1. gas-phase dissociative electron attachment e⁻ + SePhCl → SePh + Cl⁻: ωB97M-V//ωB97X-D3(BJ) (remark: not checked against measurements) thermochemical threshold energy at 0 K -1.10 eV
2. gas-phase dissociative ionization e⁻ + NbF5(NMe3) → NbF4(NMe3) + F⁺ + 2 e⁻: r2SCAN-D4//ωB97X-D3(BJ) (remark: not checked against measurements) thermochemical threshold energy at 0 K 23.15 eV
3. gas-phase dissociative electron attachment e⁻ + CrCp(CO)(NO) → Cr(CO)(NO) + Cp⁻: B2GP-PLYP-D3(BJ)//ωB97X-D3(BJ) (remark: not checked against measurements) thermochemical threshold energy at 0 K 1.66 eV
4. gas-phase ion-pair formation e⁻ + Mn(OH)(acac) → Mn(OH)⁺ + acac⁻ + e⁻, acac: acetylacetonato: ωB97M-V//ωB97X-D3(BJ) (remark: not checked against measurements) thermochemical threshold energy at 0 K 9.14 eV
5. gas-phase dissociative ionization e⁻ + Y(NEtMe)2(OH) → Y(NEtMe)(OH) + NEtMe⁺ (rearranged) + 2 e⁻: B2GP-PLYP-D3(BJ)//ωB97X-D3(BJ) (remark: not checked against measurements) thermochemical threshold energy at 0 K 8.71 eV
6. gas-phase dissociative ionization e⁻ + GeH3(NHtBu) → GeH3 + NHtBu⁺ (rearranged) + 2 e⁻: CCSD(T)//ωB97X-D3(BJ) (remark: not checked against measurements) thermochemical threshold energy at 0 K 8.40 eV
7. dissociative electron capture by gaseous W(CO)3(NH3) to form the W(CO)3⁻ anion and neutral NH3: CCSD(T)//ωB97X-D3(BJ) (remark: not checked against measurements) thermochemical threshold energy at 0 K -0.27 eV
8. AlI3⁺ + AlI3⁻ ion-pair channel in electron collisions with gas-phase [AlI3]2: CCSD(T)//ωB97X-D3(BJ) (remark: not checked against measurements) thermochemical threshold energy at 0 K 8.64 eV
9. the gas-phase dissociative ionization e⁻ + WO2(OtBu)2 → WO(OtBu)2 + O⁺ + 2 e⁻: ωB97M-V//ωB97X-D3(BJ) (remark: not checked against measurements) thermochemical threshold energy at 0 K 20.58 eV
10. gas-phase dissociative ionization e⁻ + NiMe2(tmeda) → NiMe2 + tmeda⁺ + 2 e⁻, tmeda: tetramethylethylenediamine: r2SCAN-D4//ωB97X-D3(BJ) (remark: not checked against measurements; a ground state's spin is unsure) thermochemical threshold energy at 0 K 8.63 eV
11. gas-phase dissociative electron attachment e⁻ + SbH2(OSiMe3) → SbH(OSiMe3) + H⁻: B2GP-PLYP-D3(BJ)//ωB97X-D3(BJ) (remark: not checked against measurements) thermochemical threshold energy at 0 K 2.11 eV
12. gas-phase dissociative electron attachment e⁻ + InH(NMe3) → In(NMe3)⁻ (as loosely held pieces) + H: ωB97M-V//ωB97X-D3(BJ) (remark: not checked against measurements) thermochemical threshold energy at 0 K 2.65 eV
13. F⁻ + OsF4⁺ ion-pair channel of gas-phase OsF5 under electron impact: CCSD(T)//ωB97X-D3(BJ) (remark: not checked against measurements; a ground state's spin is unsure) thermochemical threshold energy at 0 K 11.02 eV
14. the gas-phase dissociative ionization e⁻ + Hf(NiPr2)(OMe)3 → Hf(OMe)3 + NiPr2⁺ (rearranged) + 2 e⁻: r2SCAN-D4//ωB97X-D3(BJ) (remark: not checked against measurements) thermochemical threshold energy at 0 K 8.44 eV
15. gas-phase dissociative electron attachment e⁻ + TeH(NEt2) → TeH⁻ + NEt2: ωB97M-V//ωB97X-D3(BJ) (remark: not checked against measurements) thermochemical threshold energy at 0 K -0.39 eV
16. the gas-phase dissociative electron attachment e⁻ + TaCl3Br2 → TaCl2Br2 + Cl⁻: CCSD(T)//ωB97X-D3(BJ) (remark: not checked against measurements) thermochemical threshold energy at 0 K 0.03 eV
17. NbCl5⁻ formation from gaseous NbCl5(NH3) by electron-induced dipolar dissociation with loss of NH3⁺: CCSD(T)//ωB97X-D3(BJ) (remark: not checked against measurements) thermochemical threshold energy at 0 K 8.02 eV
18. gas-phase dissociative ionization e⁻ + Ti(NMe2)3(O2CH) → Ti(NMe2)2(O2CH)⁺ + NMe2 + 2 e⁻: B2GP-PLYP-D3(BJ)//ωB97X-D3(BJ) (remark: not checked against measurements) thermochemical threshold energy at 0 K 8.93 eV
19. gas-phase dissociative ionization e⁻ + Ti(vinyl)(NMe2)3 → Ti(vinyl)(NMe2)2⁺ + NMe2 + 2 e⁻: B2GP-PLYP-D3(BJ)//ωB97X-D3(BJ) (remark: not checked against measurements) thermochemical threshold energy at 0 K 9.18 eV
20. the gas-phase dissociative electron attachment e⁻ + Te(NH2)(NHtBu) → Te(NH2) + NHtBu⁻: B2GP-PLYP-D3(BJ)//ωB97X-D3(BJ) (remark: not checked against measurements) thermochemical threshold energy at 0 K 1.42 eV
21. the gas-phase dissociative ionization e⁻ + Ti(iPr)Cl3 → Ti(iPr)Cl2⁺ + Cl + 2 e⁻: CCSD(T)//ωB97X-D3(BJ) (remark: not checked against measurements; some of this molecule's thresholds have a large triples correction) thermochemical threshold energy at 0 K 11.77 eV
22. gas-phase ion-pair formation e⁻ + Mo(NtBu)(NMe2)2 → Mo(NtBu)(NMe2)⁻ + NMe2⁺ (rearranged) + e⁻: r2SCAN-D4//ωB97X-D3(BJ) (remark: not checked against measurements; a ground state's spin is unsure) thermochemical threshold energy at 0 K 8.34 eV
23. gas-phase dissociative electron attachment e⁻ + As(NH2)(OtBu)2 → As(OtBu)2 + NH2⁻: B2GP-PLYP-D3(BJ)//ωB97X-D3(BJ) (remark: not checked against measurements) thermochemical threshold energy at 0 K 2.39 eV
24. gas-phase ion-pair formation e⁻ + Se(NHMe)(NEtMe) → Se(NHMe)⁻ + NEtMe⁺ (rearranged) + e⁻: CCSD(T)//ωB97X-D3(BJ) (remark: not checked against measurements) thermochemical threshold energy at 0 K 5.73 eV